Crystal	System	Method	Remark	σ$_{MT}$(E = 100 eV) [Å²]	σ$_{MT}$(E = 300 eV) [Å²]	σ$_{MT}$(E = 1000 eV) [Å²]	σ$_{MT}$(E = 3000 eV) [Å²]
neutral C atom interacting with a neutral Br atom in vacuum	lowest electronic state found, classical scattering, repulsive part of the potential, vs. center-of-mass energy	scalar-relativistic ωB97M-V	not checked against measurements	2.47	1.37	0.613	0.259